First-principles data

[LAK on r2SCAN+rVV10 geometries] 2H-phase WS2 (P63/mmc) with 2% Nb-for-W substitution (dopant concentration 3.7×10²⁰ cm⁻³), bulk layered structure, periodically repeated neutral impurities, r2SCAN+rVV10 lattice of the pure host, spin-orbit coupling not included (remark: the same calculation in HSE06 missed its lab check): hole optical effective mass = 0.703 m_e, intraband plasma frequency = 0.850 eV
[TASK on r2SCAN geometries] Sb-doped SnO2 (P42/mnm, 2.08% of Sn sites substituted, 5.7×10²⁰ cm⁻³), regularly spaced neutral dopants, constrained to the pristine r2SCAN cell, no SO coupling (remark: not checked against measurements): rms electron–impurity matrix element times supercell volume at momentum transfer 0.57 Å⁻¹, 1.07 eV from the band edge = 150 eV Å³
[DFT (r2SCAN)] amorphous In-Zn oxide (In:Zn = 2:1), O atom (bonded to 3 In; 3.17 Å from the defect) at an O vacancy (charge 0; the missing O was bonded to 3 In; nearest metals In at 1.6 Å, In at 2.0 Å, In at 2.3 Å, In at 3.6 Å and In at 3.6 Å) (remark: not checked against measurements; a learned potential made the glass; it may ionize in a larger cell; with the core hole its sign may differ): O 1s binding energy shift in the initial-state approximation, relative to the O mean in the pristine film = -0.25 eV, ΔEB(O 1s, initial state) with respect to the same site in the defect-free cell = 0.15 eV
[DFT (r2SCAN)] β-trisilicon tetranitride, B_Si-C_Si complex, charge 0, C1 symmetry, local vibrational mode: the 5th highest of 5, in a phonon gap (remark: its lab check passed, but had no case like this; may lie within the host's longitudinal optical band): harmonic vibrational frequency shift on substituting ¹⁰B for the defect's ¹¹B = 9.7 1/cm
[CCSD(T)//ωB97X-D3(BJ)] gas-phase dissociative electron attachment e⁻ + WO(OMe) → W(OMe)⁻ + O (remark: not checked against measurements): thermochemical threshold at 0 K = 6.88 eV
[PBEsol ΔSCF on r2SCAN+rVV10 geometries] bare α-Al2O3(0001), N atom (bonded to 2 C and W, and to Al of the surface; one of 2 alike) of intact adsorbed W(NtBu)2(NMe2)2, coverage 0.73 per nm² (remark: its lab check passed, but had no case like this): N 1s BE (vs. E_vac of the adsorbate-free surface, one-point calibration to experiment) = 404.22 eV
[PBE0-D3(BJ)//ωB97X-D3(BJ)] gas-phase dissociation dmbd → CH3CCH2 + CH3CCH2, parent molecule: 2,3-dimethyl-1,3-butadiene (remark: not checked against measurements): bond dissociation energy at 0 K = 4.47 eV
[optB88-vdW//r2SCAN+rVV10] Cu(111) (clean surface), reaction [C6H6N]* + Hf(NO3)4 → NO3* + [C6H6N]Hf(NO3)3 at a full inhibitor layer of aniline (bound by aniline → C6H6N* + ½ H2; 5.4 per nm²), less one molecule per cell,, slab cell with a surface area of 1.48 nm² (remark: not checked against measurements; a surface atom is drawn up, over an unknown barrier): reaction energy before product desorption, relative to the separated reactants = -0.15 eV, ΔEr for non-interacting reactants going to non-interacting products = 1.00 eV
[transition-state theory on optB88-vdW//r2SCAN+rVV10] amorphous SiO2 surface bearing 4.1 OH groups per nm², reaction C5H9O2* + H2O → tBuCOOH + OH* at a full inhibitor layer of pivalic acid (bound by tBuCOOH + OH* → C5H9O2* + H2O; 2.8 per nm²), 1.45 nm² periodic slab, gas held at 10 Pa (remark: r2SCAN+rVV10 missed its lab check on layers' densities and losses; one patch of a glass that a learned potential made; the slab has a lower form): Ea,des of the gaseous product at 250 °C (Arrhenius) = 0.72 eV, common logarithm of k_des in s⁻¹ for the volatile product at 250 °C = 9.7
[DFT (r2SCAN)] Ta at the coincidence interface of Rh(111) with O-terminated α-quartz SiO2(0001), substituting for Rh 1.0 Å from the interface plane, one solute atom per 0.81 nm², matched at 13:4 surface cells, rotated by 13.9°, SiO2 strained by -1.5% and -1.5% (remark: not checked against measurements; an idealized interface, with no sites tried inside the SiO2): solute segregation energy, referenced to a substitutional site in bulk Rh (negative values favour segregation) = -1.11 eV
[HSE06 on r2SCAN+rVV10 geometries] Si-substituted HfO2 in the antipolar orthorhombic Pbca structure (3.12% of cation sites) with uncompensated vacancies on 1.56% of the O sublattice, zero stress, one Hf31SiO63 special quasirandom structure (SQS) (remark: not checked against measurements): calculated Eg (counting any defect levels) = 3.3 eV
[PBE0-D3(BJ)] gaseous [Mg(OEt)2]2: d_min(Mg-O), central atom to ligand = 1.772 Å, longest magnesium-oxygen distance from centre to ligand = 1.935 Å, q_IAO of the central Mg = 1.70 e, Bader partial charge on the Mg centre = 1.76 e, spacing between the two central atoms = 2.865 Å
[r2SCAN with half a core hole] amorphous InGaZnO4 with a low mass density of 5.53 g cm⁻³, O atom (neighbours Ga at 1.83 Å (which has 4 O), Ga at 1.92 Å (4 O), In at 2.06 Å (5 O); 1.38 Å from the defect) at an O vacancy (charge +2; the missing O was bonded to 1 In, 2 Ga and 1 Zn; nearest metals Ga at 2.1 Å, Ga at 2.2 Å, In at 2.5 Å, Zn at 2.8 Å and Ga at 3.7 Å) (remark: such values missed their lab check; a learned potential made the glass): O K-edge XAS onset shift vs. the same atom in the defect-free structure = 0.67 eV, centre-of-gravity shift of the O K-edge absorption spectrum with respect to the same atom in the defect-free cell = 0.59 eV
[r2SCAN+rVV10] atomic S adsorbed on H-covered Ru(0001) (1 ML H in fcc sites), coverage of 0.99 nm⁻²: minimum S-Ru distance between adsorbate S and surface Ru = 2.30 Å
[r2SCAN+rVV10] amorphous HfO2 with 6.7 OH per nm², reaction O-H* + Ru(tmm)(CO)3 → O-Ru(CO)3(tmm·H)* (Ru(tmm)(CO)3 = tricarbonyl(trimethylenemethane)ruthenium) at a full inhibitor layer of acetic acid (bound by AcOH + OH* → C2H3O2* + H2O; 6.7 per nm²), less one molecule per cell,, 1.19 nm² cell (remark: not checked against measurements; a surface atom is drawn up, over an unknown barrier; an unconfirmed saddle; one patch of a glass that a learned potential made): energy of the transition state with respect to the separated reactants = 0.95 eV, ΔE‡ (from the adsorbed state) = 1.47 eV, shift of the transition-state energy by the inhibitor, inhibited less uninhibited surface, each at its best site = 0.65 eV
[ωB97M-V/C-PCM//B3LYP-D4] aqueous cleavage of the Si-O bond of Si(OH)3-OAl(OH)3⁻ (a cluster model of a silicate of Al) by H3PO4, associative attack at 1 molar etchant, with 3 more water molecules included explicitly (remark: this method missed its lab check; the metal has fewer neighbors than in many solids, so may react far more easily than its film; the metal may hold too few waters; forms with a further bridge, which can be much lower, were left out): Gibbs free energy barrier at 25 °C (largest rise from the reactants or any preceding minimum) = 77.8 kJ/mol, base-10 logarithm of the per-bond Eyring rate in s⁻¹ at 25 °C and an etchant concentration of 1 mol L⁻¹ = -0.8